{"formula": "CH₃C(CH₂)N* → CH₂C(CH₂)N* + H* reaction on NiAl(100)", "xc": "non-spin-polarized r2SCAN+rVV10//rev-vdW-DF2", "remark": "the same calculation in rev-vdW-DF2 missed its lab check; these minima needn't be the lowest", "forward barrier from the local minimum just before the transition state [eV]": 1.009, "reverse barrier from the local minimum just after the transition state [eV]": 0.170}
{"formula": "reaction Mo(N(CH3)2)(NH2)* → Mo(N(CH3)2)(NH)* + H* on β-Mo2N(001)", "xc": "non-spin-polarized r2SCAN+rVV10//rev-vdW-DF2", "remark": "the same calculation in rev-vdW-DF2 missed its lab check; these minima needn't be the lowest", "forward barrier from the local minimum just before the transition state [eV]": 1.178, "reverse barrier from the local minimum just after the transition state [eV]": 1.262}
{"formula": "reaction Ti(CH3)Cl* → Ti(CH3)* + Cl* on C54-TiSi2(131)", "xc": "non-spin-polarized r2SCAN+rVV10//rev-vdW-DF2 in VASP", "remark": "the same calculation in rev-vdW-DF2 missed its lab check; these minima needn't be the lowest", "forward barrier from the local minimum just before the transition state [eV]": 1.438, "reverse barrier from the local minimum just after the transition state [eV]": 0.412}
{"formula": "reaction NH3* → NH2* + H* on η2-CuAl(001)", "xc": "non-spin-polarized r2SCAN+rVV10//rev-vdW-DF2", "remark": "the same calculation in rev-vdW-DF2 missed its lab check; these minima needn't be the lowest", "forward barrier from the local minimum just before the transition state [eV]": 1.195, "reverse barrier from the local minimum just after the transition state [eV]": 0.757}
{"formula": "elementary step CHF₂* + * → CF₂* + H* on Rh(100)", "xc": "non-spin-polarized r2SCAN+rVV10//rev-vdW-DF2", "remark": "the same calculation in rev-vdW-DF2 missed its lab check; these minima needn't be the lowest", "forward barrier from the local minimum just before the transition state [eV]": 0.123, "reverse barrier from the local minimum just after the transition state [eV]": 0.875}